Calculations on Sr6LiMgIn4 (C2/m) (-1% uniaxial strain along [100]) with hybrid DFT (HSE06) yield an atomic volume of 34.5 Å^3/atom.
Calculations on orthorhombic Ti3MoSi4 (Pmmm) (biaxial ε∥ = +3%, (001) plane) with DFT (r2SCAN) yield an atomic volume of 14.9 Å^3/atom.
Calculations on MnFePdNi (Pmmm) with DFT (LDA) yield a magnetic moment of 0.00 Bohr magnetons per atom.
Calculations on rhombohedral Mo4Se3 (R-3m) with DFT (r2SCAN) yield an E_form of 0.10 eV atom⁻¹.
With rev-vdW-DF2, we obtain for monoclinic TiSeS4 (P2/m) (biaxial ε∥ = -3.6%, (100) plane) a threshold energy for strong absorption (10 per micrometer) of 0.918 eV, a reflectance R at λ = 589 nm of 40.46 %, a n at 589 nm of 3.673, a k at 589 nm of 1.685, a n at 193 nm of 0.727 and a k at 193 nm of 1.881.
Calculations on monoclinic SrMnNiGe2 (C2) with DFT-PBEsol yield a magnetic moment of 0.30 Bohr magnetons per atom.
Calculations on tetragonal TaGeNi12Ga2 (I4/mmm) with MACE-MPA-0 (machine-learned potential) yield an elastic constant C44 of 120.1 GPa, a Hill-averaged Poisson ratio of 0.303, a polycrystalline longitudinal sound velocity of 5.569 km s⁻¹, a speed of sound (shear waves, polycrystal) of 2.959 km s⁻¹ and a θD^el of 433.8 K.
With SevenNet-l3i5 (machine-learned potential), we obtain for trigonal In3Al3P2As4 (P3m1) (biaxial ε∥ = -0.75%, (0001) plane) an atomic volume of 25.2 Å^3/atom.
With MACE-MPA-0+D3(BJ) (machine-learned potential), we obtain for tetragonal CdSn3O4 (I4mm) (P = 2 GPa) an atomic volume of 16.6 Å^3/atom.
Calculations on monoclinic K2Ti2O5 (C2/m) with SCAN+rVV10 yield an atomic volume of 15.4 Å^3/atom.
Calculations on WPtGe (Pnma) with HSE03+SOC (remark: doubtful: the cell's symmetry or starting geometry may have kept it from a lower structure) yield a DOS near EF (about ±0.4 eV) of 0.451 states/eV per atom.
With HSEsol, we obtain for orthorhombic SrZn2O3 (Immm) a minimum optical phonon frequency ω_min at the Γ point (imaginary modes negative) of 97.95 cm⁻¹.